Computed values

* Li₂MgF₄ in Cmmm, No. 65: r2SCAN cell volume per atom 10 Å³/atom